First-principles data

According to r2SCAN+rVV10, the (0001) surface of Mg3ZnO3(OH)F (P-3m1) has a semilocal ionisation energy of 8.95 eV and a semilocal electron affinity of 7.85 eV.
At the r2SCAN+rVV10 level, the (11-20) surface of rubidium germanium tribromide (RbGeBr3) (R3c) (against: TiO2) (remark: a learned potential puts a cut that couldn't be used 0.07 J/m² lower) shows a semilocal ionisation energy of 4.85 eV and a semilocal electron affinity of 3.65 eV.